Calculated properties

When chalcopyrite BeGeAs2 is calculated with HSE06@PBE, the calculated energy band gap is 1.17 eV.
We ran DFT-LDA on SbAsO5 [C2/c] (remark: doubtful) and found that its directionally averaged hole effective mass (harmonic mean) is 2.322 m₀.
When the TiSnO4(010) surface [Cmmm, orthorhombic] (10.1 Å thin film) is calculated with DFT-LDA, the conduction band minimum below the vacuum level is 5.91 eV.
We ran GGA-PBEsol on Ge3Si5 [Cm] and found that its mean atomic volume is 21.1 Å^3/atom.